DFT results

## Rh4Zn3In [R-3m]
r2SCAN results
absorption of a small sphere in water (400 to 700 nm): 19 μm²/μm³
absorption of a small sphere in water (700 to 1350 nm): 8.0 μm²/μm³